Computed values

compound; symmetry; method; result
GaCo6Ti; #225; DFT-PBEsol; "mass density 8.79 g/cm³; formation energy with respect to competing phases 136 meV/atom; DOS at the Fermi level 1.47 per eV per atom"
Ni3NbSe5; #11; r2SCAN+rVV10; "mass density 6.82 g/cm³; formation energy with respect to competing phases 33 meV/atom; atomization energy per atom 4.45 eV atom⁻¹; DOS at the Fermi level 0.32 per eV per atom"
CoMgC; #62; DFT-r2SCAN; "mass density 4.74 g/cm³; formation energy with respect to competing phases 91 meV/atom; atomization energy per atom 4.59 eV atom⁻¹; DOS at the Fermi level 0.11 per eV per atom"
TiN2O6; #4; r2SCAN+U+rVV10; "mass density 2.65 g/cm³; formation energy with respect to competing phases 157 meV/atom"
NbPd3Te3; Pmmn; r2SCAN+rVV10; "mass density 8.11 g/cm³; formation energy with respect to competing phases 25 meV/atom; atomization energy per atom 4.38 eV atom⁻¹; DOS at the Fermi level 0.28 per eV per atom"
Ta7C; C2/m; DFT-r2SCAN; "mass density 16.07 g/cm³; formation energy with respect to competing phases 46 meV/atom; atomization energy per atom 8.13 eV atom⁻¹"
Nb5Mg3Ca; #156; DFT-r2SCAN; "mass density 5.20 g/cm³; formation energy with respect to competing phases 413 meV/atom; atomization energy per atom 4.01 eV atom⁻¹; DOS at the Fermi level 1.04 per eV per atom"
Ta2O2N; #188; DFT-r2SCAN; "mass density 11.62 g/cm³; formation energy with respect to competing phases 45 meV/atom; atomization energy per atom 7.52 eV atom⁻¹; DOS at the Fermi level 0.01 per eV per atom"